First-principles data

| Crystal | Symmetry | System | Theory | Remark | Result |
|---|---|---|---|---|---|
| LiCaCuAl | F-43m | (311) surface | GGA-PBEsol | perhaps lowered by a distortion | surface energy per unit area 0.81 J m-2 |
| langasite-type Zn3La3Ge2SbO14 | - | - | r2SCAN meta-GGA | - | magnetization M 0.00 Bohr magnetons per atom |
| Ba2Pd3PtTl2In2 | C2 | - | r2SCAN meta-GGA | - | crystallographic density D_x 9.35 g/cm3; E_compound − E_competing phases 22 meV atom⁻¹; cohesion energy 3.72 eV per atom; DOS at the Fermi level 0.57 per eV per atom |
| orthorhombic PtBeBr6 | Ibam, No. 72 | - | HSE06 hybrid DFT | - | calculated smallest valence-to-conduction band separation at the same k-point 2.15 eV; calculated band gap including spin-orbit coupling 2.03 eV |
| monoclinic Al9Sc7O24 | Cm, No. 8 | (130) surface plane | r2SCAN meta-GGA | - | surface energy per unit area 1.85 J m-2 |
| tetragonal GaCoTi4 | P4/mcc, No. 124 | spin-unpolarized | r2SCAN meta-GGA | - | crystallographic density D_x 5.65 g/cm3; cohesion energy 4.64 eV per atom; DOS at the Fermi level 1.308 per eV per atom |
| LiFeO2 | Pnma | (101) surface | r2SCAN meta-GGA | - | ionisation energy 5.00 eV |
| MgCd3O4 | Pmn21 | - | HSE06 hybrid DFT | - | calculated band-gap energy 1.94 eV |
| hexagonal MgRuO4H2 | P6_3/m, No. 176 | - | HSE06 hybrid DFT | - | calculated band-gap energy 1.74 eV |
| monoclinic LiHTeO4 | Pc, No. 7 | - | HSE06 hybrid DFT | - | calculated band-gap energy 4.39 eV |
| rhombohedral Ta3HfCu3O12 | R3c, No. 161 | - | r2SCAN meta-GGA | - | cell volume per atom 11.6 Å3/atom |
| rhombohedral W6MnO12 | R-3, No. 148 | - | r2SCAN meta-GGA | - | cell volume per atom 12.1 Å3/atom |
| Ta4GeC2Sb2 | P-6m2 | (0001) surface | the study of adsorption in HSE06 (starting from r²SCAN's structures) | - | HSE06 adsorption energy of O 1.57 eV |
| Rb2BaO2 | P-3m1 | - | r2SCAN meta-GGA | - | shear modulus of elasticity 9 GPa; Young's modulus (Y) 21 GPa |
| monoclinic Pt2Ho3 | C2/m, No. 12 | - | r2SCAN meta-GGA | - | formation energy -1.18 eV per atom |
| SnSi2O5 | P21/c | - | r2SCAN meta-GGA | - | calculated band-gap energy 3.25 eV |
| orthorhombic Ni2MgO3 | Immm, No. 71 | neutral missing Ni atom, μ_Ni at the Ni-rich limit | r²SCAN+U | - | E_f 3.87 eV |
| triclinic Ga5Zn4CsTe3Se9 | P1, No. 1 | - | r²SCAN+rVV10 | - | crystallographic density D_x 5.26 g/cm3; E_compound − E_competing phases -5 meV atom⁻¹; cohesion energy 3.26 eV per atom |
| Fe2Cr3O12 | P-1 | - | r²SCAN+U+rVV10 | - | formation energy -1.58 eV per atom |
| orthorhombic Lu2BaTe4 | Pnma, No. 62 | - | r²SCAN+rVV10 | - | calculated band-gap energy 0.99 eV |
| monoclinic Ir3Si5 | P2_1/c, No. 14 | - | r2SCAN meta-GGA | - | formation energy -0.67 eV per atom |
| EuGa18B5ON23 | P1 | - | HSE06 hybrid DFT | - | calculated band-gap energy 1.42 eV |
| orthorhombic Ga6MoTi | Cmcm, No. 63 | - | r2SCAN meta-GGA | - | crystallographic density D_x 7.64 g/cm3; E_compound − E_competing phases 99 meV atom⁻¹; cohesion energy 3.61 eV per atom; DOS at the Fermi level 0.36 per eV per atom |
| orthorhombic MoZr3Si4O16 | Pmm2, No. 25 | - | r2SCAN meta-GGA | - | crystallographic density D_x 4.72 g/cm3; E_compound − E_competing phases 79 meV atom⁻¹; cohesion energy 6.75 eV per atom |
| monoclinic Al4Ni3O9 | Cm, No. 8 | - | r2SCAN meta-GGA | - | shear modulus of elasticity 105 GPa; Young's modulus (Y) 269 GPa |
| monoclinic CsKC4Bi3Se | Pm, No. 6 | - | r²SCAN+rVV10 | - | cell volume per atom 26.1 Å3/atom |
| triclinic W3Mg3La4O18 | P-1, No. 2 | - | HSE06 hybrid DFT | - | calculated smallest valence-to-conduction band separation at the same k-point 4.41 eV; calculated band gap including spin-orbit coupling 4.37 eV; crystallographic density D_x 6.71 g/cm3; E_compound − E_competing phases 33 meV atom⁻¹ |
| ThCu4In | F-43m | - | r2SCAN meta-GGA | - | magnetization M 0.00 Bohr magnetons per atom |
| rhombohedral Al2Ni3Mg3 | R-3m, No. 166 | - | r2SCAN meta-GGA | - | magnetization M 0.00 Bohr magnetons per atom |
| tetragonal Be2GeTe4 | P-42c, No. 112 | - | r²SCAN+rVV10 | - | magnetization M 0.00 Bohr magnetons per atom |
| ferroelectric NbLiO3 | R3c, No. 161 | (11-20) surface plane | r2SCAN meta-GGA | - | surface energy per unit area 1.19 J m-2 |
| cubic Na2Cs | Fd-3m, No. 227 | - | r2SCAN meta-GGA | - | magnetization M 0.00 Bohr magnetons per atom |